{"compound": "TaV5C6", "space_group": "C2/m, No. 12", "method": "r2SCAN", "unit-cell parameter a [angstrom]": 5.158, "unit-cell parameter b [angstrom]": 8.936, "c [angstrom]": 5.151}
{"compound": "Na3Li2RuO4", "space_group": "C2", "method": "HSE06", "calculated band-gap energy [eV]": 3.06}
{"compound": "B19 MoRh", "method": "PBEsol", "average volume per atom [A^3/atom]": 14.2}
{"compound": "SrCoTeO5", "space_group": "C2/c, No. 15", "system": "(010)-oriented surface, 9.4 Å film", "method": "HSE06", "maximum site-projected spin moment [μB]": 2.601}
{"compound": "ScFe2GeC", "space_group": "Cmcm, No. 63", "method": "rev-vdW-DF2", "remark": "doubtful: it includes the strain energy of another functional's geometry", "heat of formation [eV/atom]": -0.41}
{"compound": "Sc2RuZn4", "space_group": "P4/nmm, No. 129", "system": "(100)-oriented surface, 16.7 Å film", "method": "PBEsol", "calculated band-gap energy [eV]": 0.00}
{"compound": "AuCuSn3", "space_group": "P-1, No. 2", "system": "(110)-oriented surface, 7.6 Å film", "method": "MVS", "electronic density of states near the Fermi level (within about 0.2 eV) [states/eV per atom]": 0.301}
{"compound": "CsRbC2", "space_group": "Pnma, No. 62", "system": "point defect V_C⁰, 32-atom cell, from the pure elements", "method": "r2SCAN", "formation energy E_f [eV]": 3.49}
{"compound": "Sc2MoO6", "space_group": "P42/mnm, No. 136", "system": "point defect V_Sc⁰, 36-atom cell", "method": "SOGGA", "total spin magnetic moment of the cell [μB]": 1, "maximum site-projected spin moment [μB]": 0.770}
{"compound": "La14InAl", "space_group": "P4/mmm", "system": "neutral In interstitial, 32-atom cell", "method": "BEEF-vdW", "electronic density of states near the Fermi level (within about 0.4 eV) [states/eV per atom]": 1.449}
{"compound": "FeCo4PtNi6", "space_group": "Immm", "method": "PET-OMat-S (machine-learned potential)", "shear modulus (VRH average) [GPa]": 89.60, "Young's modulus (Voigt–Reuss–Hill average) [GPa]": 233.1, "highest zone-center phonon frequency of the computed cell [cm-1]": 264.7, "mixing energy relative to FePt5Ni6 and FeCo5Ni6 in the Immm structure [meV/atom]": 0.360, "Poisson's ratio ν_H in the Hill approximation": 0.301, "v_L (polycrystal) [km s⁻¹]": 5.550}
{"compound": "VIn7Se8", "space_group": "P-6m2", "system": "close pair", "method": "r²SCAN+D3(BJ)-ATM", "pair binding energy (negative = bound) [eV]": 1.312}
{"compound": "CaPd4Sn2", "space_group": "I4/mcm", "system": "Cu substituting for Pd, 1 in 16", "method": "r²SCAN+D3(BJ)-ATM", "electronic density of states near the Fermi level (within about 0.4 eV) [states/eV per atom]": 0.378}
{"compound": "PtV2Te6", "space_group": "C2/m, No. 12", "system": "sheet, 1 layer", "method": "r²SCAN+D3(BJ)-ATM", "net magnetic moment μ [μB/atom]": 0.33}
{"compound": "Ti3AuH3", "space_group": "Pm-3n", "system": "Ga substituting for Au, 1 in 4", "method": "PBEsol", "energy of substitution [eV]": 0.17}
{"compound": "W2Mo2Co", "space_group": "Cm, No. 8", "method": "HISS", "electronic density of states near the Fermi level (within about 0.2 eV) [states/eV per atom]": 0.472, "spin polarization near E_F [%]": 1.07, "maximum site-projected spin moment [μB]": 2.079}
{"compound": "L12 CrPt3", "space_group": "Pm-3m, No. 221", "system": "point defect Si_Cr, 1 in 8", "method": "r2SCAN", "unit-cell parameter a [angstrom]": 3.894, "average distance from the impurity site to the 12 nearest atoms [angstrom]": 2.736, "relative change in mean atomic volume [%]": -0.007}
{"compound": "InGaBSb3", "space_group": "Imm2, No. 44", "system": "(100)-oriented surface, 4.1 Å film", "method": "sX-LDA", "remark": "doubtful: this k-mesh is coarse for a metal", "conduction band minimum below the vacuum level [eV]": 4.16}
{"compound": "Mo2Se3Te", "space_group": "C2/m, No. 12", "method": "PET-OMat-S+D3(BJ) (machine-learned potential)", "heat of formation [eV/atom]": -0.57}
{"compound": "Y3IrPd2Al3", "space_group": "P-62m, No. 189", "system": "(10-10)-oriented surface, 12.1 Å film", "method": "r2SCAN", "electronic density of states near the Fermi level (within about 0.2 eV) [states/eV per atom]": 0.667}
{"compound": "RbLi2InCl6", "space_group": "R-3, No. 148", "system": "(11-20)-oriented surface, 12.7 Å film", "method": "HSE06", "valence band maximum below the vacuum level [eV]": 8.25}
{"compound": "Cs4Ta3BiO12", "space_group": "Im-3m, No. 229", "method": "MACE-MPA-0 (machine-learned potential)", "bulk modulus B [GPa]": 93}
{"compound": "NbIrCo", "space_group": "P63/mmc, No. 194", "system": "(11-20)-oriented surface, 8.4 Å film", "method": "PBEsol", "work function Φ [eV]": 4.72}
{"compound": "In2PAs", "space_group": "Pca21, No. 29", "system": "(100)-oriented surface, 3.6 Å film", "method": "PBEsol", "γ_surf [J/m^2]": 0.37}
{"compound": "ReSTe", "space_group": "I-4m2", "system": "Co substituting for Re, 1 in 8", "method": "PBEsol", "remark": "doubtful", "total spin magnetic moment of the cell [μB]": 0.111, "maximum site-projected spin moment [μB]": 0.096}
{"compound": "Mg2Pd3Sn2", "space_group": "R3m, No. 160", "method": "optPBE-vdW", "remark": "doubtful: it includes the strain energy of another functional's geometry", "heat of formation [eV/atom]": -0.60}
{"compound": "Sc2GaAlN4", "space_group": "I-4, No. 82", "system": "point defect N_i⁰, 32-atom cell", "method": "r2SCAN", "maximum atomic displacement in the host lattice [angstrom]": 0.617}
{"compound": "4H-CdBr2", "system": "sheet, 1 layer", "experimental value": "bulk CdBr2 (R-3m): band gap = 4.5 eV", "method": "HSE12s", "calculated band-gap energy [eV]": 4.67}
{"compound": "KNaZnO2", "space_group": "C2/c", "system": "(001) surface, 8.9 Å film", "method": "HSE06", "mean distance to the closest neighbouring atom [angstrom]": 2.121, "extent of the slab's atomic coordinates along the surface normal [angstrom]": 7.316, "shortest interatomic contact [angstrom]": 1.813}
{"compound": "Ag2Cu2In", "space_group": "R-3m", "system": "(10-11) surface, 5.0 Å film", "method": "LDA", "remark": "doubtful: it includes the strain energy of another functional's geometry", "γ_surf [J/m^2]": 1.11}
{"compound": "CaTi2O4", "space_group": "Cmcm, No. 63", "method": "GFN1-xTB (tight binding)", "electronic density of states near the Fermi level (within about 0.4 eV) [states/eV per atom]": 0.855}
{"compound": "Be4B", "space_group": "P4/nmm, No. 129", "system": "point defect Zn_Be (11-fold site), 12.5% Zn", "method": "r2SCAN", "electronic density of states near the Fermi level (within about 0.4 eV) [states/eV per atom]": 0.096}